Simulation summary

RbKCl2F2 in I4mm was studied in r²SCAN, where its average Bader volume of Rb equals 25.0 Å3, its average Bader volume of K equals 20.5 Å3, its average Bader volume of Cl equals 28.7 Å3 and its average Bader volume of F equals 16.8 Å3.